Computed values

Within r²SCAN+rVV10, the Nb₅CrMn₄ (101) surface (space group P4/mmm) (d_slab = 11.9 Å) is found to have a work function φ of 4.03 eV.
Within DFT-PBEsol, CaSiO₃ (space group Cmcm) is found to have an electron band mass of 0.69 m₀.
the VNiGe (010) surface (space group P2₁/m) (d_slab = 10.1 Å) was studied in DFT-HSE06, where its work function φ equals 4.62 eV.
Within DFT-HSE06, the Cd₃STe₂ (11-20) surface (space group P3m1) (d_slab = 4.4 Å) is found to have a computed band gap of 2.85 eV.
In3Al3PSb5 (space group P3m1) was studied in DFT-r2SCAN, where its lattice constant a equals 4.412 Å and its length of lattice vector c equals 21.85 Å.
Within DFT-r2SCAN, the Mg₄Sc₃Ag (110) surface (space group P4/mmm) (d_slab = 9.8 Å) is found to have an average DOS within approximately ±0.2 eV of the Fermi level of 0.965 states/eV per atom.
A neutral Sn-on-Pb antisite in PbSnTe2 (space group Pmma) (32-atom cell, from the pure elements) was studied in rMS-RPBEl (remark: doubtful: it includes the strain energy of another functional's geometry), where its defect formation energy equals 0.28 eV.
Within sX-LDA, a neutral Se self-interstitial in Hf₃TiSe₈ (space group R-3m) (periodic cell with 24 atoms) (remark: doubtful: the cell, or its vacuum, may be too small for this result) is found to have a computed largest eigenvalue gap in the neighborhood of the Fermi level of 0.375 eV and a computed HOMO-LUMO gap of 0.375 eV.
Within DFT-PBEsol, a neutral H interstitial in LuCo₃B₂ (space group P6/mmm) (periodic cell with 36 atoms) is found to have an average DOS within approximately ±0.4 eV of the Fermi level of 0.606 states/eV per atom.
A Ca dopant on a Ba site in BaAgO₂ (space group P4/mmm) (Ca doping level: 12.5%) was studied in DFT-r2SCAN, where its average DOS within approximately ±0.4 eV of the Fermi level equals 0.166 states/eV per atom.
Within DFT-r2SCAN, an Al dopant on a Si site in HfTa₂WSi₂ (space group Fmm2) (substituted fraction x = 1/12) is found to have an average DOS within approximately ±0.4 eV of the Fermi level of 0.561 states/eV per atom.
WReS₃Se (space group Cm) was studied in r²SCAN+D3(BJ), where its volume equals 18.5 Å3/atom.
Sc₄NiCu₂Ga (space group R-3m) was studied in DFT (LDA), where its average DOS within approximately ±0.4 eV of the Fermi level equals 0.759 states/eV per atom.
FeWO₄Cl (space group P4/nmm) was studied in HISS (remark: not the ground state), where its total magnetic moment per atom equals 0.71 Bohr magnetons per atom.
Within DFT-r2SCAN, an Ag dopant on a Ni site (5-fold site) in Sr₂MnNi₃Ge₄ (space group C222) (substituted fraction x = 1/9) is found to have a lattice constant a of 5.983 Å, a unit cell dimension b of 6.002 Å, a length of lattice vector c of 10.20 Å, an average of the 5 shortest interatomic distances from the doping site of 2.676 Å and a relative variation of the volume per atom of 2.358 %.
Nb₅MoC₆ (space group P-62m) was studied in DFT-r2SCAN, where its volume equals 11.4 Å3/atom.
Within DFT-r2SCAN, Al substituting for Ga in Y4GaTeSe2 (space group P2/m) (1 in 4) is found to have an average DOS within approximately ±0.4 eV of the Fermi level of 0.360 states/eV per atom.
Within PET-MAD-S 1.6 (machine-learned potential), FrLi₂P (space group Pmmn) is found to have a volume of 25.7 Å3/atom.
the MnFe₂Co₃ (110) surface (space group P4/mmm) (d_slab = 8.0 Å) was studied in DFT-HSE06, where its work function φ equals 4.33 eV.
Within AM05, the MgCd₂Zn₃S₆ (10-10) surface (space group P31m) (d_slab = 5.9 Å) is found to have an electron affinity of 3.43 eV.
A B dopant on an O site in YCu₆O₈ (space group Fm-3m) (substituted fraction x = 1/32) was studied in DFT-PBEsol, where its average DOS within approximately ±0.4 eV of the Fermi level equals 0.494 states/eV per atom.
Within DD-r²SCANH, F substituting for O (site 2 of 3) in BiAlB2O6 (space group C2) (1 in 24) is found to have a computed largest eigenvalue gap in the neighborhood of the Fermi level of 3.917 eV, a computed HOMO-LUMO gap of 3.102 eV, a total spin moment per cell of 1 μB and a largest single-site spin moment (m_max) of 0.407 μB.
Y₉Zn₂Ga (space group Cmmm) was studied in DFT-PBEsol, where its bulk modulus K equals 49 GPa.
Within DFT-PBEsol, a neutral Co vacancy in Fe3Co (space group P4/nmm) (32-atom cell) is found to have an average DOS within approximately ±0.4 eV of the Fermi level of 0.806 states/eV per atom, a near-EF spin polarization of -7.19 %, a total spin moment per cell of 71.32 μB and a largest single-site spin moment (m_max) of 2.675 μB.